DFT results

the reaction Ru(PF3)* → Ru* + PF3* on Ru(0001)
functional: harmonic transition-state theory on optB88-vdW//rev-vdW-DF2
remark: the same calculation in rev-vdW-DF2 missed its lab check on barriers
log10 of the reverse rate constant in s⁻¹ at 300 °C, per site at unit coverages: 8.4

beta-silicon nitride [No. 176], V_N, defect charge -3, N site with CN = 3, host d(N–Si) = 1.73–1.74 Å
functional: r2SCAN
remark: the vacancy's electrons may be shared out unevenly
Bader charge on a single Si atom at 1.3 Å from the defect centre: 1.58 e
2-atom average of the Si net atomic charge (Bader) at 1.5 Å from the defect center: 1.69 e
4-atom average of the N net atomic charge (Bader) at 2.8 Å from the defect center: -2.29 e
3-atom average of the N net atomic charge (Bader) at 2.9 Å from the defect center: -2.33 e
2-atom average of the N net atomic charge (Bader) at 3.0 Å from the defect center: -2.32 e
Bader charge on a single Si atom at 3.1 Å from the defect centre: 3.07 e